Simulation summary

At the PET-OMat-S (machine-learned potential) level, the ordered K0.5Li0.5NbSe2 (11-20) surface [P-3m1] (8.8 Å thick film) shows a specific surface energy of 0.8 J/m2.
At the DFT-PBEsol level, ordered Ba0.5Sr0.5Hf0.5Ti0.5O3 [I-4] shows an average ε∞ of 5.402, a n_avg (long-wavelength limit, mean over directions) of 2.324 and an optical birefringence (extraordinary minus ordinary) of 0.006.
At the DFT-r2SCAN level, RuCo5 [C2/m] shows a near-Fermi-level density of states (DOS, window half-width ≈ 0.2 eV) of 0.779 states/eV per atom, a spin polarization around the Fermi energy of -46.94 % and a largest atomic spin magnetic moment of 1.927 μB.
At the DFT (LDA) level, the (110) surface of LaNiSi [I41md] (7.3 Å film) shows a mean nearest-neighbour distance of 2.447 angstrom, a z_max − z_min of the slab's atomic positions of 5.583 angstrom and a minimum distance between any two atoms of 2.213 angstrom.
According to DFT-r2SCAN, the (010) surface of Mg2ZnSi3N6 [Cm] (9.2 Å film) has an electron affinity (EA) of 3.1 eV.
According to DFT-PBEsol, the ordered Ge0.5Si0.5C (11-20) surface [R3m] (7.9 Å thick film) has a mean nearest-neighbour distance of 1.702 angstrom, a z_max − z_min of the slab's atomic positions of 6.784 angstrom and a minimum distance between any two atoms of 1.348 angstrom.
At the r2SCAN+D3(BJ) level, alpha-GaGeTe (remark: doubtful: it includes the strain energy of another functional's geometry) shows a formation enthalpy of -0.3 eV/atom.
According to DFT-r2SCAN, ordered K0.5Na0.5TaO3 [R3] has a formation enthalpy of -2.9 eV/atom.
According to r2SCAN+SOC, a 2D slab of ordered Mo0.5W0.5Se2 [C2/m] (1 layer thick) (remark: doubtful: it includes the strain energy of another functional's geometry) has a formation enthalpy of -0.7 eV/atom.
According to DFT-r2SCAN, ordered In0.6Ga0.4P0.6As0.4 [Imm2] has a computed smallest valence-to-conduction band gap at the same k-point of 1.020 eV.
At the PBE+D3(BJ) level, ordered InSe0.5S0.5 [P-3m1] shows a V/N of 28 Å³ per atom.
At the PBE0 level, the MgCoO2 (100) surface [Pmn21] (9.8 Å thick film) (remark: not the ground state) shows a largest atomic spin magnetic moment of 2.494 μB.